Relaxed structures from a DFT study of In on Si's site at the C core of the Frank partial of vacancy type in SiC (P63mc)

They can include metastable forms and reference structures, such as a clean host or a free molecule. Learned potentials proposed many of the starting structures, and made any amorphous part.

The defect in the dipole's cell (C360InSi359, charge -1), relaxed in r2SCAN:
720
Lattice="15.9459 -19.0004 0.0069 16.0182 19.0004 0.1043 0 0 12.3107" pbc="T T T"
C 15.935 -9.072 0.031
Si 19.471 -8.43 0.049
C 21.25 -8.988 0.051
C 14.198 -6.489 0.05
C 19.48 -6.542 0.072
Si 15.982 -5.928 0.068
Si 21.235 -5.863 0.075
C 16.034 -4.058 0.104
C 21.253 -3.997 0.094
C 10.722 -3.718 0.065
Si 17.796 -3.436 0.11
Si 12.556 -3.34 0.102
C 17.878 -1.563 0.15
C 8.986 2.855 0.12
Si 21.248 3.992 0.147
C 10.688 5.602 0.115
Si 7.114 5.761 0.063
C 16.01 5.929 0.122
C 21.275 5.852 0.107
Si 12.455 6.371 0.117
Si 17.769 6.571 0.115
C 7.124 7.668 0.062
C 12.467 8.251 0.096
C 17.767 8.463 0.091
Si 10.659 8.682 0.085
Si 15.989 9.076 0.09
C 10.662 10.564 0.064
C 12.709 -1.516 0.183
Si 10.998 -0.878 0.226
Si 16.137 -0.935 0.159
Si 21.36 -0.913 0.151
C 16.129 0.93 0.191
Si 14.391 1.548 0.204
Si 19.54 1.552 0.222
C 14.295 3.408 0.16
C 19.493 3.422 0.156
Si 10.728 3.736 0.151
Si 16.031 4.056 0.151
C 11.046 0.912 0.285
C 21.276 0.917 0.304
Si 9.214 0.993 0.378
In 6.306 0.295 1.133
C 25.254 0.462 1.346
C 8.009 -3.328 1.407
C 2.594 -2.935 1.449
Si 4.413 -2.315 1.429
C 4.248 -0.437 1.375
Si 0.769 0.32 1.43
C 16.774 -16.753 1.473
C 18.614 -14.193 1.523
C 13.23 -14.038 1.501
Si 15.03 -13.488 1.514
C 15.04 -11.569 1.543
C 9.729 -11.099 1.519
Si 13.285 -10.823 1.537
C 7.945 -8.389 1.503
Si 11.514 -8.149 1.54
C 6.166 -5.675 1.479
Si 7.974 -5.223 1.464
Si 24.228 -1.103 1.539
C 30.874 -0.309 1.539
Si 27.18 0.531 1.479
C 6.339 2.535 1.503
Si 2.663 2.878 1.476
Si 20.401 -13.497 1.55
C 20.396 -11.569 1.575
Si 18.604 -10.989 1.563
C 18.596 -9.089 1.581
C 13.266 -8.932 1.555
C 23.924 -8.742 1.601
Si 16.828 -8.454 1.577
Si 22.117 -8.302 1.596
C 16.844 -6.565 1.604
C 22.117 -6.433 1.61
C 11.524 -6.27 1.558
Si 18.61 -5.934 1.614
Si 13.341 -5.833 1.592
Si 23.865 -5.71 1.601
C 18.648 -4.061 1.642
C 13.404 -3.986 1.638
C 23.843 -3.889 1.598
Si 15.185 -3.418 1.649
Si 20.397 -3.403 1.642
Si 9.824 -3.02 1.607
Si 25.496 -2.977 1.592
C 29.101 -2.936 1.567
C 27.361 2.521 1.563
Si 29.185 3.025 1.576
Si 8.036 3.352 1.63
Si 23.876 3.801 1.577
C 8.041 5.253 1.616
C 23.931 5.647 1.589
Si 25.753 6.004 1.602
Si 9.778 6.106 1.645
Si 20.414 6.51 1.643
C 9.798 7.989 1.627
Si 7.981 8.379 1.605
C 15.122 8.421 1.634
C 20.416 8.391 1.622
Si 23.993 8.724 1.609
Si 13.327 8.939 1.63
Si 18.654 9.078 1.625
C 13.317 10.839 1.608
C 18.639 10.975 1.607
Si 11.509 11.297 1.602
Si 22.202 11.419 1.604
Si 16.852 11.628 1.605
C 11.493 13.213 1.589
C 16.828 13.542 1.584
Si 13.213 14.085 1.581
Si 18.624 14.163 1.579
Si 14.962 16.752 1.556
C 15.285 -1.554 1.697
C 20.493 -1.542 1.683
Si 13.556 -0.918 1.722
Si 18.734 -0.936 1.693
Si 16.96 1.562 1.729
C 11.681 3.318 1.7
C 16.897 3.439 1.694
C 22.091 3.361 1.69
Si 13.408 3.987 1.693
Si 18.641 4.056 1.69
C 13.372 5.839 1.661
C 18.64 5.932 1.658
Si 15.124 6.534 1.657
C 9.977 -1.194 1.793
C 13.572 0.925 1.752
C 18.698 0.928 1.75
Si 11.827 1.502 1.799
Si 22.167 1.516 1.882
C 8.784 -0.112 2.061
C 7.371 -0.651 2.735
Si 24.475 1.276 2.832
Si 7.193 -2.517 2.911
Si 3.514 0.287 2.929
C 14.034 -16.692 3.007
Si 15.87 -16.099 3.017
C 15.91 -14.171 3.049
Si 12.38 -13.298 3.045
Si 8.847 -7.85 3.042
C 8.835 -5.956 3.022
Si 5.311 -4.944 3.01
C 5.34 -3.012 2.972
C 1.668 -0.329 2.978
C 28.049 -0.271 3.042
C 3.58 2.24 3.005
Si 5.399 2.966 3.039
Si 17.711 -13.553 3.065
C 17.715 -11.631 3.095
C 12.382 -11.385 3.071
Si 15.941 -10.968 3.088
Si 21.26 -10.876 3.124
Si 10.636 -10.569 3.061
C 15.935 -9.072 3.109
C 21.251 -8.988 3.13
C 10.601 -8.681 3.072
Si 14.178 -8.366 3.101
Si 19.471 -8.43 3.127
Si 24.797 -8.04 3.141
C 14.198 -6.489 3.128
C 19.481 -6.542 3.149
C 24.798 -6.168 3.139
Si 15.982 -5.928 3.146
Si 10.662 -5.575 3.097
Si 26.519 -5.27 3.135
C 10.716 -3.715 3.145
Si 22.991 -3.315 3.136
C 26.489 -3.34 3.129
Si 28.153 -2.335 3.102
C 23.156 -1.419 3.11
Si 29.95 0.354 3.076
C 24.695 3.094 3.095
Si 26.541 3.325 3.112
C 5.366 4.92 3.099
C 26.599 5.247 3.136
Si 7.114 5.76 3.145
Si 23.073 6.331 3.14
C 7.124 7.668 3.144
C 23.075 8.203 3.147
C 10.662 10.564 3.144
C 21.303 10.845 3.144
C 15.971 10.977 3.149
Si 14.172 11.55 3.143
Si 19.536 11.587 3.143
C 14.141 13.49 3.124
C 19.524 13.501 3.121
Si 15.922 14.183 3.119
C 15.887 16.111 3.1
Si 17.711 16.745 3.089
Si 21.235 -5.863 3.152
C 16.035 -4.059 3.181
C 21.253 -3.997 3.172
Si 17.796 -3.436 3.187
Si 12.552 -3.338 3.18
C 17.878 -1.563 3.227
Si 16.137 -0.935 3.237
Si 21.36 -0.913 3.228
C 8.994 2.869 3.189
C 14.296 3.409 3.237
C 19.492 3.422 3.233
Si 10.732 3.742 3.227
Si 21.248 3.992 3.224
Si 16.032 4.056 3.229
C 10.69 5.605 3.191
C 16.01 5.93 3.2
C 21.275 5.852 3.184
Si 12.456 6.372 3.196
Si 17.769 6.571 3.193
C 12.467 8.252 3.174
C 17.767 8.463 3.169
Si 10.659 8.682 3.164
Si 21.32 8.958 3.157
Si 15.99 9.076 3.169
C 12.701 -1.514 3.263
Si 10.987 -0.872 3.306
C 16.13 0.93 3.268
Si 14.391 1.549 3.28
Si 19.54 1.552 3.299
C 11.052 0.917 3.365
C 21.277 0.917 3.382
Si 9.226 1.019 3.466
Si 6.388 0.191 4.271
C 4.491 -0.363 4.421
C 25.254 0.462 4.424
Si 7.973 -5.232 4.548
C 8.003 -3.345 4.497
C 2.621 -2.904 4.525
Si 4.457 -2.307 4.495
Si 0.767 0.321 4.513
Si 2.663 2.878 4.548
C 16.774 -16.752 4.552
C 18.612 -14.194 4.602
C 13.23 -14.037 4.579
Si 15.03 -13.488 4.592
Si 20.398 -13.495 4.634
C 15.04 -11.569 4.621
C 9.729 -11.1 4.596
Si 18.603 -10.988 4.642
Si 13.285 -10.823 4.614
C 13.266 -8.932 4.633
C 7.944 -8.389 4.581
Si 11.514 -8.149 4.617
C 11.524 -6.269 4.635
C 6.164 -5.68 4.557
C 29.102 -2.936 4.646
Si 24.228 -1.103 4.617
C 30.872 -0.308 4.623
Si 27.18 0.531 4.558
C 6.352 2.299 4.551
C 27.361 2.521 4.641
Si 14.963 16.753 4.635
C 20.394 -11.569 4.659
C 18.596 -9.089 4.659
C 23.924 -8.743 4.679
Si 16.828 -8.454 4.655
Si 22.118 -8.302 4.674
C 16.845 -6.565 4.681
C 22.117 -6.433 4.688
Si 18.61 -5.934 4.691
Si 13.341 -5.833 4.669
Si 23.865 -5.71 4.679
C 18.649 -4.062 4.719
C 13.404 -3.985 4.714
C 23.843 -3.889 4.676
Si 15.186 -3.418 4.726
Si 20.397 -3.403 4.719
Si 9.815 -3.016 4.685
Si 25.496 -2.977 4.671
Si 29.184 3.026 4.654
Si 8.038 3.306 4.702
Si 23.876 3.801 4.655
C 8.029 5.224 4.694
C 23.931 5.647 4.666
C 13.373 5.841 4.739
C 18.64 5.932 4.736
Si 25.752 6.004 4.679
Si 9.775 6.096 4.721
Si 15.124 6.535 4.735
Si 20.414 6.51 4.721
C 9.796 7.983 4.705
Si 7.98 8.377 4.684
C 15.122 8.421 4.713
C 20.416 8.391 4.7
Si 23.993 8.724 4.687
Si 13.328 8.939 4.709
Si 18.654 9.078 4.704
C 13.317 10.839 4.687
C 18.64 10.975 4.686
Si 11.509 11.297 4.68
Si 22.201 11.416 4.681
Si 16.856 11.633 4.682
C 11.493 13.213 4.668
C 16.837 13.553 4.662
Si 13.214 14.086 4.66
Si 18.637 14.174 4.655
C 15.285 -1.554 4.773
C 20.494 -1.542 4.761
Si 13.557 -0.916 4.797
Si 18.735 -0.936 4.77
C 13.576 0.926 4.829
C 18.699 0.929 4.828
Si 16.961 1.563 4.806
C 11.683 3.322 4.778
C 16.897 3.439 4.771
C 22.091 3.361 4.768
Si 13.41 3.989 4.771
Si 18.641 4.056 4.768
C 9.954 -1.183 4.872
Si 11.834 1.506 4.877
Si 22.167 1.516 4.96
C 8.773 -0.067 5.125
C 7.287 -0.554 5.701
Si 24.474 1.277 5.909
C 5.348 -3.004 6.05
Si 7.188 -2.512 5.98
C 1.713 -0.324 6.035
Si 3.572 0.304 5.992
C 14.035 -16.691 6.085
Si 15.871 -16.097 6.094
C 15.909 -14.171 6.127
Si 17.71 -13.555 6.142
Si 12.38 -13.297 6.122
C 12.382 -11.385 6.149
Si 10.636 -10.57 6.138
C 10.601 -8.682 6.149
Si 8.847 -7.852 6.121
C 8.837 -5.959 6.102
Si 5.315 -4.945 6.087
C 28.049 -0.27 6.121
C 3.586 2.239 6.079
Si 5.408 2.909 6.099
C 17.714 -11.633 6.173
Si 15.941 -10.968 6.166
Si 21.262 -10.877 6.202
C 15.935 -9.073 6.187
C 21.252 -8.989 6.209
Si 14.179 -8.367 6.179
Si 19.473 -8.431 6.205
Si 24.798 -8.04 6.219
C 14.2 -6.49 6.204
C 19.481 -6.543 6.227
C 24.799 -6.168 6.217
Si 15.983 -5.929 6.223
Si 21.236 -5.863 6.23
Si 10.664 -5.574 6.173
Si 26.52 -5.269 6.213
C 21.253 -3.997 6.25
C 10.716 -3.712 6.219
Si 22.99 -3.315 6.214
C 26.49 -3.339 6.207
Si 28.153 -2.334 6.18
C 23.155 -1.419 6.188
Si 29.95 0.355 6.155
C 24.695 3.094 6.172
Si 26.541 3.325 6.19
C 5.379 4.881 6.158
C 26.599 5.247 6.214
Si 7.115 5.747 6.22
Si 23.073 6.33 6.217
C 7.124 7.658 6.22
C 23.075 8.203 6.224
C 17.768 8.464 6.247
Si 10.658 8.679 6.241
Si 21.32 8.958 6.235
Si 15.99 9.078 6.247
C 10.662 10.563 6.221
C 21.303 10.846 6.223
C 15.973 10.981 6.226
Si 14.173 11.551 6.221
Si 19.538 11.589 6.22
C 14.145 13.493 6.202
C 19.528 13.507 6.2
Si 15.927 14.189 6.197
C 15.898 16.117 6.176
Si 17.727 16.752 6.165
C 16.036 -4.059 6.258
Si 17.797 -3.436 6.264
Si 12.553 -3.338 6.256
C 17.88 -1.563 6.304
C 12.7 -1.513 6.336
Si 16.14 -0.935 6.313
Si 21.36 -0.913 6.306
C 16.132 0.93 6.345
C 8.993 2.866 6.271
C 14.297 3.41 6.315
C 19.492 3.422 6.311
Si 10.734 3.743 6.305
Si 21.247 3.991 6.302
Si 16.033 4.056 6.307
C 10.689 5.604 6.269
C 16.011 5.93 6.278
C 21.274 5.852 6.262
Si 12.456 6.372 6.273
Si 17.77 6.572 6.271
C 12.467 8.252 6.252
Si 10.987 -0.871 6.379
C 11.055 0.918 6.439
Si 14.395 1.55 6.357
Si 19.54 1.552 6.377
C 21.276 0.917 6.46
Si 9.233 1.023 6.547
Si 6.359 0.232 7.361
C 4.493 -0.355 7.505
C 25.253 0.463 7.501
C 16.779 -16.751 7.627
C 6.168 -5.674 7.635
Si 7.975 -5.224 7.62
C 8.006 -3.32 7.565
C 2.628 -2.9 7.604
Si 4.463 -2.303 7.577
Si 0.789 0.324 7.583
Si 27.178 0.531 7.635
C 6.349 2.293 7.634
Si 2.666 2.877 7.627
C 18.615 -14.197 7.677
C 13.229 -14.037 7.657
Si 15.029 -13.487 7.669
Si 20.405 -13.514 7.703
C 15.039 -11.569 7.698
C 20.398 -11.581 7.729
C 9.729 -11.1 7.674
Si 18.606 -10.993 7.718
Si 13.285 -10.823 7.692
C 18.597 -9.092 7.737
C 13.267 -8.932 7.71
Si 16.829 -8.455 7.733
C 7.944 -8.392 7.658
Si 11.515 -8.149 7.694
C 11.526 -6.27 7.71
Si 13.343 -5.834 7.745
Si 25.495 -2.976 7.748
C 29.105 -2.934 7.723
Si 24.228 -1.103 7.694
C 30.886 -0.306 7.694
C 27.361 2.521 7.719
Si 29.184 3.027 7.732
Si 23.875 3.801 7.733
C 23.931 5.647 7.744
C 11.494 13.213 7.745
C 16.84 13.556 7.74
Si 13.216 14.088 7.737
Si 18.641 14.177 7.734
Si 14.969 16.756 7.712
C 23.924 -8.745 7.756
Si 22.118 -8.301 7.751
C 16.846 -6.566 7.759
C 22.118 -6.433 7.766
Si 18.61 -5.935 7.769
Si 23.865 -5.709 7.756
C 18.648 -4.062 7.797
C 13.407 -3.986 7.788
C 23.842 -3.889 7.753
Si 15.188 -3.418 7.802
Si 20.397 -3.403 7.797
Si 9.825 -3.014 7.761
C 15.289 -1.554 7.848
C 20.494 -1.542 7.839
Si 18.735 -0.936 7.848
Si 8.04 3.304 7.785
C 16.897 3.439 7.849
C 22.091 3.361 7.845
Si 13.411 3.988 7.849
Si 18.641 4.056 7.846
C 8.028 5.219 7.773
C 13.372 5.84 7.817
C 18.641 5.932 7.813
Si 25.752 6.004 7.757
Si 9.775 6.094 7.8
Si 15.124 6.535 7.813
Si 20.414 6.51 7.799
C 9.795 7.98 7.783
Si 7.98 8.374 7.761
C 15.122 8.422 7.79
C 20.416 8.391 7.778
Si 23.992 8.723 7.765
Si 13.327 8.939 7.786
Si 18.654 9.079 7.782
C 13.318 10.84 7.764
C 18.641 10.977 7.764
Si 11.51 11.297 7.757
Si 22.203 11.418 7.759
Si 16.858 11.635 7.76
C 9.966 -1.183 7.946
Si 13.561 -0.917 7.87
C 13.579 0.926 7.905
C 18.699 0.929 7.906
Si 16.961 1.562 7.885
C 11.683 3.321 7.856
Si 11.838 1.505 7.952
Si 22.166 1.516 8.038
C 8.784 -0.065 8.177
C 7.301 -0.549 8.73
Si 24.474 1.277 8.987
C 5.353 -2.998 9.129
Si 7.195 -2.504 9.062
C 1.713 -0.323 9.113
Si 3.57 0.306 9.083
C 14.035 -16.691 9.16
Si 15.871 -16.097 9.17
C 15.909 -14.17 9.203
Si 17.71 -13.555 9.218
Si 12.38 -13.297 9.2
C 17.714 -11.633 9.248
C 12.382 -11.385 9.226
Si 15.941 -10.968 9.243
Si 10.636 -10.57 9.216
C 10.602 -8.681 9.226
Si 8.849 -7.853 9.195
C 8.84 -5.961 9.172
Si 10.667 -5.577 9.247
Si 5.319 -4.941 9.167
C 28.049 -0.27 9.194
Si 29.95 0.355 9.227
C 3.586 2.24 9.16
Si 5.406 2.913 9.188
C 5.378 4.883 9.235
Si 17.729 16.753 9.245
Si 21.262 -10.877 9.274
C 15.935 -9.073 9.264
C 21.252 -8.989 9.284
Si 14.178 -8.366 9.256
Si 19.472 -8.431 9.282
Si 24.798 -8.04 9.296
C 14.199 -6.489 9.282
C 19.481 -6.543 9.305
C 24.799 -6.168 9.294
Si 15.983 -5.929 9.3
Si 21.235 -5.863 9.308
Si 26.52 -5.269 9.29
C 16.035 -4.059 9.336
C 21.253 -3.997 9.328
C 10.724 -3.717 9.291
Si 17.797 -3.436 9.342
Si 12.559 -3.34 9.331
Si 22.99 -3.315 9.291
C 26.49 -3.339 9.283
Si 28.154 -2.334 9.256
C 23.155 -1.419 9.266
C 24.695 3.094 9.25
Si 26.541 3.326 9.268
C 26.599 5.247 9.292
C 10.688 5.602 9.347
Si 7.115 5.747 9.299
C 21.275 5.852 9.34
Si 23.073 6.331 9.295
Si 17.769 6.572 9.349
C 7.124 7.658 9.297
C 23.075 8.203 9.302
C 12.467 8.251 9.329
C 17.767 8.464 9.325
Si 10.658 8.679 9.319
Si 21.321 8.959 9.313
Si 15.99 9.078 9.324
C 10.662 10.562 9.298
C 21.304 10.847 9.301
C 15.973 10.981 9.303
Si 14.173 11.552 9.298
Si 19.539 11.591 9.299
C 14.145 13.493 9.279
C 19.531 13.51 9.278
Si 15.928 14.189 9.275
C 15.899 16.118 9.254
C 17.879 -1.563 9.382
C 12.714 -1.516 9.409
Si 16.138 -0.935 9.391
Si 21.36 -0.912 9.384
C 16.13 0.93 9.424
Si 14.393 1.548 9.437
C 8.993 2.859 9.351
C 14.296 3.409 9.393
C 19.492 3.422 9.389
Si 10.733 3.74 9.384
Si 21.247 3.991 9.38
Si 16.032 4.056 9.385
C 16.011 5.929 9.356
Si 12.455 6.371 9.351
Si 11.007 -0.875 9.451
C 11.061 0.915 9.511
C 21.276 0.917 9.537
Si 19.54 1.552 9.455
Si 9.241 1.013 9.612
Si 6.371 0.208 10.435
C 8.022 -3.348 10.631
C 4.49 -0.358 10.595
C 25.254 0.462 10.578
C 16.776 -16.751 10.702
C 13.23 -14.037 10.734
Si 15.03 -13.488 10.747
C 7.945 -8.389 10.735
C 6.169 -5.674 10.713
Si 7.981 -5.234 10.693
C 2.625 -2.9 10.682
Si 4.463 -2.301 10.661
Si 0.766 0.323 10.654
Si 27.18 0.531 10.712
C 6.347 2.305 10.72
Si 2.665 2.878 10.709
C 18.613 -14.194 10.753
Si 20.397 -13.494 10.773
C 15.04 -11.569 10.776
C 20.394 -11.568 10.8
C 9.729 -11.099 10.752
Si 18.603 -10.988 10.793
Si 13.285 -10.823 10.77
C 18.595 -9.089 10.814
C 13.266 -8.932 10.788
C 23.924 -8.743 10.833
Si 16.828 -8.454 10.81
Si 22.118 -8.302 10.828
Si 11.515 -8.149 10.772
C 16.844 -6.565 10.837
C 22.117 -6.433 10.843
C 11.524 -6.27 10.789
Si 18.61 -5.934 10.847
Si 13.342 -5.833 10.824
Si 23.865 -5.71 10.833
C 23.843 -3.889 10.831
Si 9.836 -3.025 10.834
Si 25.496 -2.977 10.825
C 29.102 -2.935 10.799
Si 24.228 -1.103 10.772
C 30.872 -0.307 10.765
C 27.361 2.521 10.796
Si 29.185 3.026 10.809
Si 23.876 3.801 10.811
C 23.931 5.647 10.822
Si 25.753 6.004 10.835
Si 7.98 8.377 10.837
Si 23.993 8.724 10.842
C 13.317 10.839 10.84
C 18.641 10.977 10.841
Si 11.509 11.297 10.834
Si 22.202 11.419 10.837
Si 16.857 11.634 10.838
C 11.493 13.213 10.822
C 16.839 13.555 10.818
Si 13.214 14.087 10.814
Si 18.64 14.178 10.813
Si 14.964 16.754 10.788
C 18.648 -4.062 10.875
C 13.406 -3.986 10.868
Si 15.187 -3.418 10.881
Si 20.397 -3.403 10.875
C 15.287 -1.554 10.928
C 20.493 -1.542 10.916
Si 18.734 -0.936 10.926
Si 8.038 3.303 10.866
C 11.681 3.318 10.935
C 16.897 3.438 10.927
C 22.091 3.36 10.923
Si 13.409 3.986 10.927
Si 18.641 4.056 10.923
C 8.028 5.221 10.851
C 13.372 5.839 10.894
C 18.64 5.932 10.891
Si 9.774 6.094 10.879
Si 15.124 6.534 10.89
Si 20.414 6.51 10.877
C 9.795 7.981 10.861
C 15.122 8.421 10.867
C 20.416 8.391 10.855
Si 13.327 8.939 10.863
Si 18.654 9.079 10.859
C 10.005 -1.199 11.009
Si 13.559 -0.918 10.952
C 13.574 0.924 10.985
C 18.698 0.928 10.984
Si 11.83 1.501 11.033
Si 16.96 1.562 10.963
Si 22.167 1.516 11.115
C 8.818 -0.112 11.224
C 7.39 -0.665 11.663
Si 7.205 -2.514 12.111
Si 24.475 1.276 12.065
C 14.035 -16.692 12.238
Si 15.871 -16.099 12.249
Si 5.317 -4.937 12.246
C 5.35 -2.992 12.209
C 1.666 -0.326 12.174
Si 3.514 0.292 12.166
C 3.582 2.242 12.242
C 15.91 -14.171 12.281
Si 17.712 -13.553 12.297
Si 12.381 -13.298 12.278
C 17.715 -11.631 12.326
C 12.382 -11.385 12.304
Si 15.941 -10.968 12.321
Si 10.637 -10.569 12.294
C 10.601 -8.681 12.304
Si 14.178 -8.366 12.334
Si 8.848 -7.851 12.275
C 8.838 -5.958 12.254
Si 10.665 -5.576 12.328
Si 28.153 -2.335 12.334
C 23.155 -1.42 12.343
C 28.05 -0.271 12.273
Si 29.95 0.354 12.306
Si 5.4 2.97 12.268
C 24.696 3.094 12.328
Si 26.542 3.325 12.345
C 5.365 4.923 12.298
C 15.889 16.112 12.33
Si 17.713 16.747 12.322
Si 21.26 -10.876 12.352
Si 24.797 -8.04 12.373
C 24.798 -6.168 12.371
Si 26.519 -5.269 12.367
Si 22.991 -3.315 12.369
C 26.489 -3.34 12.361
C 26.599 5.247 12.369
Si 23.073 6.331 12.373
C 23.075 8.204 12.38
Si 21.32 8.958 12.39
C 21.304 10.846 12.378
C 15.971 10.977 12.379
Si 14.172 11.55 12.375
Si 19.539 11.589 12.376
C 14.141 13.49 12.356
C 19.528 13.507 12.356
Si 15.923 14.185 12.353
